At the r²SCAN level, BaPd3In [Imma, No. 74] shows a spectral reflectance R(λ) at 450 nm of 56 %, a spectral reflectance R(λ) at 550 nm of 54 %, a spectral reflectance R(λ) at 633 nm of 53 % and a spectral reflectance R(λ) at 650 nm of 53 %.

At the r²SCAN level, Ru6Ga5Ge [Cmmm, No. 65] shows a spectral reflectance R(λ) at 450 nm of 46 %, a spectral reflectance R(λ) at 550 nm of 36 %, a spectral reflectance R(λ) at 633 nm of 24 % and a spectral reflectance R(λ) at 650 nm of 24 %.

According to r²SCAN, Pt5CdP [P4/mmm, No. 123] has a spectral reflectance R(λ) at 450 nm of 61 %, a spectral reflectance R(λ) at 550 nm of 62 %, a spectral reflectance R(λ) at 633 nm of 61 % and a spectral reflectance R(λ) at 650 nm of 60 %.

At the r²SCAN level, La3Ir3O11 [Pn-3, No. 201] shows a spectral reflectance R(λ) at 450 nm of 20 %, a spectral reflectance R(λ) at 550 nm of 18 %, a spectral reflectance R(λ) at 633 nm of 12 % and a spectral reflectance R(λ) at 650 nm of 11 %.

At the r²SCAN level, Ta4AuAlC2 [P-6m2] shows a spectral reflectance R(λ) at 450 nm of 42 %, a spectral reflectance R(λ) at 550 nm of 52 %, a spectral reflectance R(λ) at 633 nm of 58 % and a spectral reflectance R(λ) at 650 nm of 57 %.

At the r²SCAN level, Sr2AuSi [Amm2] shows a spectral reflectance R(λ) at 450 nm of 30 %, a spectral reflectance R(λ) at 550 nm of 46 %, a spectral reflectance R(λ) at 633 nm of 43 % and a spectral reflectance R(λ) at 650 nm of 43 %.

According to r²SCAN, Pd7CuP2 [I4/mmm] has a spectral reflectance R(λ) at 450 nm of 51 %, a spectral reflectance R(λ) at 550 nm of 50 %, a spectral reflectance R(λ) at 633 nm of 53 % and a spectral reflectance R(λ) at 650 nm of 54 %.

According to r²SCAN, Ca3YMg4 [P4/mmm, No. 123] has a spectral reflectance R(λ) at 450 nm of 52 %, a spectral reflectance R(λ) at 550 nm of 53 %, a spectral reflectance R(λ) at 633 nm of 58 % and a spectral reflectance R(λ) at 650 nm of 58 %.

At the r²SCAN level, Cr5B3 [I4/mcm] shows a spectral reflectance R(λ) at 450 nm of 53 %, a spectral reflectance R(λ) at 550 nm of 51 %, a spectral reflectance R(λ) at 633 nm of 52 % and a spectral reflectance R(λ) at 650 nm of 53 %.

According to r²SCAN, Sc3ZrO6 [P21/m, No. 11] has a spectral reflectance R(λ) at 450 nm of 8 %, a spectral reflectance R(λ) at 550 nm of 17 %, a spectral reflectance R(λ) at 633 nm of 19 % and a spectral reflectance R(λ) at 650 nm of 20 %.

According to r²SCAN, VCoRuSi [F-43m] has a spectral reflectance R(λ) at 450 nm of 62 %, a spectral reflectance R(λ) at 550 nm of 55 %, a spectral reflectance R(λ) at 633 nm of 48 % and a spectral reflectance R(λ) at 650 nm of 47 %.

According to r²SCAN, HfTiAuIn [P4mm, No. 99] has a spectral reflectance R(λ) at 450 nm of 44 %, a spectral reflectance R(λ) at 550 nm of 48 %, a spectral reflectance R(λ) at 633 nm of 50 % and a spectral reflectance R(λ) at 650 nm of 51 %.

According to r2SCAN+rVV10, AuSn6Se3S2 [C2/m] has a spectral reflectance R(λ) at 450 nm of 58 %, a spectral reflectance R(λ) at 550 nm of 57 %, a spectral reflectance R(λ) at 633 nm of 56 % and a spectral reflectance R(λ) at 650 nm of 56 %.

At the r²SCAN level, D023 Pd3Tl shows a spectral reflectance R(λ) at 450 nm of 56 %, a spectral reflectance R(λ) at 550 nm of 63 %, a spectral reflectance R(λ) at 633 nm of 67 % and a spectral reflectance R(λ) at 650 nm of 68 %.

At the r²SCAN level, La6PtAu5 [Immm, No. 71] shows a spectral reflectance R(λ) at 450 nm of 37 %, a spectral reflectance R(λ) at 550 nm of 67 %, a spectral reflectance R(λ) at 633 nm of 60 % and a spectral reflectance R(λ) at 650 nm of 58 %.

According to r²SCAN, CaYZnAl [F-43m, No. 216] has a spectral reflectance R(λ) at 450 nm of 60 %, a spectral reflectance R(λ) at 550 nm of 54 %, a spectral reflectance R(λ) at 633 nm of 50 % and a spectral reflectance R(λ) at 650 nm of 49 %.

According to r²SCAN, RhCu2Zn5 [I4/mmm, No. 139] has a spectral reflectance R(λ) at 450 nm of 48 %, a spectral reflectance R(λ) at 550 nm of 54 %, a spectral reflectance R(λ) at 633 nm of 74 % and a spectral reflectance R(λ) at 650 nm of 74 %.

According to r²SCAN, CoNi [C2/m, No. 12] has a spectral reflectance R(λ) at 450 nm of 67 %, a spectral reflectance R(λ) at 550 nm of 69 %, a spectral reflectance R(λ) at 633 nm of 69 % and a spectral reflectance R(λ) at 650 nm of 69 %.

According to r²SCAN, TbCoGa5 [P4/mmm, No. 123] has a spectral reflectance R(λ) at 450 nm of 61 %, a spectral reflectance R(λ) at 550 nm of 53 %, a spectral reflectance R(λ) at 633 nm of 51 % and a spectral reflectance R(λ) at 650 nm of 52 %.

According to r²SCAN, Zr2PdZn2 [P4/mbm] has a spectral reflectance R(λ) at 450 nm of 46 %, a spectral reflectance R(λ) at 550 nm of 52 %, a spectral reflectance R(λ) at 633 nm of 56 % and a spectral reflectance R(λ) at 650 nm of 55 %.

According to r²SCAN, Pt6Cu5B [Immm, No. 71] has a spectral reflectance R(λ) at 450 nm of 58 %, a spectral reflectance R(λ) at 550 nm of 59 %, a spectral reflectance R(λ) at 633 nm of 60 % and a spectral reflectance R(λ) at 650 nm of 61 %.

At the r²SCAN level, YPd4ZnAl2 [R-3m, No. 166] shows a spectral reflectance R(λ) at 450 nm of 49 %, a spectral reflectance R(λ) at 550 nm of 61 %, a spectral reflectance R(λ) at 633 nm of 73 % and a spectral reflectance R(λ) at 650 nm of 75 %.

At the r²SCAN level, Sc2Pd3Au3 [R32, No. 155] shows a spectral reflectance R(λ) at 450 nm of 47 %, a spectral reflectance R(λ) at 550 nm of 52 %, a spectral reflectance R(λ) at 633 nm of 52 % and a spectral reflectance R(λ) at 650 nm of 52 %.

At the r²SCAN level, LaCoC [P21/c] shows a spectral reflectance R(λ) at 450 nm of 50 %, a spectral reflectance R(λ) at 550 nm of 52 %, a spectral reflectance R(λ) at 633 nm of 53 % and a spectral reflectance R(λ) at 650 nm of 53 %.